Simulation summary

When BaFBr (P4/nmm) at ambient pressure is measured, the density is 4.96 g/cm³ (291 K). Calculations on BaFBr (F-43m) (at 4 GPa) with LDA yield a cell length a of 6.803 Å, a density ρ of 4.983 g/cm³, an average nearest-neighbor distance ⟨dNN⟩ of 2.946 Å and a Br-site bond length averaged over the 4 nearest neighbours of 2.946 Å. With PBEsol, we obtain for MnRu2Co (P3m1) (at the lattice parameters of MnFe2Co) an electronic density of states near the Fermi level (within about 0.2 eV) of 0.934 states/eV per atom and an average Fermi velocity of 3.958 10⁵ m/s. With PBE, we obtain for Pb4S3Te (P1) a density ρ of 7.533 g/cm³ and an average nearest-neighbor distance ⟨dNN⟩ of 3.024 Å. With PET-OMAD-S (machine-learned potential), we obtain for a two-dimensional crystal of TaS2 (biaxial strain ε∥ = +1.2%) (remark: without LO-TO splitting) a top zone-centre optical mode of 379 cm^-1. Calculations on IrCuAl6 (P-6m2) (at 3 GPa) with PBE yield a volume change of -2.545 %. With PBEsol, we obtain for BPO4 (P21) (at 15 GPa) a calculated bandgap of 7.32 eV. With PBE, we obtain for GeSiO4 (Cmmm) (+3% shear strain between [010] and [100]) an average nearest-neighbor distance ⟨dNN⟩ of 1.824 Å, a shortest Si nearest-neighbour distance of 1.809 Å and a maximum distance from Si to its first-shell neighbors of 1.821 Å. Calculations on W4S5Se3 (Cm) (-0.5% uniaxial strain along [001]) with PBE+D3(BJ) (remark: doubtful) yield an average electron effective mass of 0.49 m_0. Calculations on tetragonal WO3 (P4/nmm) ((001)-plane biaxial strain: +1.6%, cell clamped out of plane) with LDA yield a strain energy of 11.11 meV per atom and a mean biaxial stress (tension positive) of 8.898 GPa. With PBEsol, we obtain for HfVMn (Imma) a formation energy per atom of -0.26 eV per atom. Calculations on TiNb2N3 (I4/mmm) with WC yield a calculated bandgap of 0.00 eV. Calculations on defect chalcopyrite ZnGa2S4 (I-4) with HSE06@PBE yield a calculated bandgap of 3.53 eV. Calculations on BaS3 (P-421m) with PET-OMat-S (machine-learned potential) yield a formation energy per atom of -1.06 eV per atom. Calculations on YNbCu2Si4 (P4mm) with LAK yield an electronic density of states near the Fermi level (within about 0.2 eV) of 0.293 states/eV per atom. Calculations on InCuO (Aem2) (-0.5% uniaxial strain along [100]) with PBEsol (remark: doubtful) yield an applied uniaxial stress (σ > 0 for tension) of -0.106 GPa. With PBE, we obtain for SnGeO4 (Pmn21) (-3% biaxial strain in the (010) plane) a volume of 10.9 Å³ per atom.